DFT-PBEsol run on SnZnMgGeO6 [R3, no. 146] finished: G_H = 64.74 GPa, aggregate Young's modulus Y (VRH) = 170.6 GPa, c11 = 308.7 GPa, c12 = 137.7 GPa, c13 = 79.85 GPa, c33 = 224.7 GPa